Simulation summary

1. amorphous In-Ga-Zn oxide (In:Ga:Zn = 2:3:1), O atom (bonded to 1 In and 2 Ga; 2.79 Å from the defect) at interstitial H (charge +1; as a hydroxyl; nearest metals Ga at 2.5 Å, In at 2.6 Å, In at 2.8 Å, In at 2.8 Å and In at 3.1 Å): r2SCAN meta-GGA (remark: such values missed their lab check; a learned potential made the glass) quadrupole coupling C_Q of ¹⁷O 4.99 MHz, field-gradient asymmetry η 0.03
2. a-In-Zn-O (cation ratio In:Zn = 1:2), Zn atom (bonded to 5 O; to 6 O without the defect; 2.30 Å from the defect) at an O vacancy holding one H (charge -1; as H on metal; the missing O was bonded to 4 Zn; nearest metals Zn at 1.7 Å, Zn at 1.8 Å, Zn at 2.3 Å, Zn at 3.2 Å and Zn at 3.4 Å): LAK on r²SCAN geometries (remark: such values missed their lab check; a learned potential made the glass; it may ionize in a larger cell; metals trap two of the electrons, and in HSE06 such forms are almost never as stable as charge +1; includes a lasting rearrangement of the glass) quadrupole coupling C_Q of ⁶⁷Zn -22.0 MHz
3. clean GaP(110) surface, etch step *PH + HCl(g) → Cl (on 1 Ga) + *PH-H (HCl splitting its H-Cl bond; once the site has reacted with 1 HCl), periodic surface cell, 1.25 nm² in area: rev-vdW-DF2//r²SCAN+rVV10 (remark: not checked against measurements) activation barrier (from the adsorbed state) 0.88 eV, transition-state energy (relative to the separated reactants) 0.13 eV, reverse barrier 0.59 eV
4. NH2 adsorbed on Ru(0001) precovered with 1.9 (MeCp) per nm², 1.59 nm² cell: r²SCAN+rVV10//rev-vdW-DF2 (remark: the same calculation in rev-vdW-DF2 missed its lab check on clean surfaces) formation energy (against NH3(g) and H2(g)) -0.62 eV
5. Al(CH3)2 adsorbed on Al-terminated RuAl(100) precovered with 1.9 tmm per nm², 1.07 nm² cell, tmm: trimethylenemethane: r²SCAN+rVV10//rev-vdW-DF2 (remark: the same calculation in rev-vdW-DF2 missed its lab check on clean surfaces) formation energy (against Al(s), CH4(g) and H2(g)) 0.73 eV, change in adsorption energy from the clean surface (positive if weaker) -0.15 eV
6. rutile (titanium dioxide), Pt_Ti center, net spin moment: 1 μB for charge +1, 0 μB for charge 0: HISS + one-dimensional multiphonon theory with HSE06 coupling (remark: the carrier changes its orbital on the way; depends on the cell's size; the host also self-traps holes; from an extrapolated curve; near or past the s-wave limit, so it only shows fast capture; such values missed their lab check badly, and real capture can be far faster) direct multiphonon capture cross-section at 300 K (hole capture at charge 0) 2e-14 cm²
7. WF6 adsorbate on a bare diamond(100) slab, symmetric (2×1) dimer reconstruction, non-dissociative adsorption, θ = 0.99 nm⁻²: r²SCAN+rVV10 (remark: a lower magnetic state wasn't used; at best metastable, as a reacted form is lower in r2SCAN+rVV10) shortest nonbonded distance from adsorbate W to surface C 3.94 Å, largest change in W-F bond length on adsorption 0.009 Å
8. aqueous cleavage of the Si-H bond of SiH2(NH2)-H (a cluster model of hydrogen-rich nitride or polysilazane) by F⁻, 1 M etchant, 3 more waters treated explicitly, associative channel: ωB97M-V/C-PCM//B3LYP-D4 (remark: this method missed its lab check; the change with temperature is unreliable) log10 of the Eyring rate per bond in s⁻¹ (80 °C, 1 mol/L of etchant) 2.1